{"formula": "zincblende CdS", "case": "Ag atom occupying a Cd lattice site (Ag_Cd)", "xc": "DFT (r2SCAN)", "distance from the Ag atom to its nearest neighbour, S (charge 0) [Å]": 2.49, "displacement of the Ag atom from the lattice site (charge 0) [Å]": 0.04, "distance from the Ag atom to its nearest neighbour, S (charge -1) [Å]": 2.52, "displacement of the Ag atom from the lattice site (charge -1) [Å]": 0.02}
{"formula": "2H-MoS₂", "case": "Ag atom occupying a Mo lattice site (Ag_Mo)", "xc": "DD-RSH-CAM", "remark": "this charge state isn't settled", "distance from the Ag atom to its nearest neighbour, S (charge -5) [Å]": 2.53, "displacement of the Ag atom from the lattice site (charge -5) [Å]": 0.23}